Computed values

Ge on Ta's site in amorphous TaB2, mean over sites by r²SCAN (remark: not checked against measurements; a learned potential made the glass; some hops end in hardly any well; sites were chosen for an easy hop of the host's atom) => ΔE‡ for the hop into a neighboring Ta vacancy 0.52 eV
Si on Ta's site in amorphous Ni50Ta50, mean over sites by r²SCAN (remark: not checked against measurements; a learned potential made the glass; only 2 sites gave a value; sites were chosen for an easy hop of the host's atom) => ΔE‡ for the hop into a neighboring Ta vacancy 0.64 eV